First-principles data

At the r²SCAN+rVV10 level, C7H13N3 in P-1 shows an electron effective mass of 1.60 m_e.
At the r²SCAN+U level, MnGaBr2F in P4/mmm, tetragonal shows an electron effective mass of 0.31 m_e.
According to DFT-r2SCAN, TlHIF7 in P-1, triclinic has an electron effective mass of 3.30 m_e.
According to r²SCAN+rVV10, Hf2TeS6 in C2/m, monoclinic has an electron effective mass of 0.58 m_e.